Computed values

DFT (PBEsol) gives SrCaAuZn3 (space group Cm) (remark: doubtful: the cell and its end members may not have kept one structure) an enthalpy of mixing ΔH_mix from the Cm end members Ca2AuZn3 and Sr2AuZn3 of 5.676 meV per atom.